DFT results

Within r2SCAN+rVV10, the reaction N-H* + WCl5 → N-WCl4* + HCl (first ligand exchange) on β-Si3N4(0001) with mixed NH2 (6.0 per nm²) and NH (6.0 per nm²) termination (in-plane supercell area 1.50 nm²) (remark: other bonds change too) is found to have a length of the new W-N bond in the product of 1.74 Å.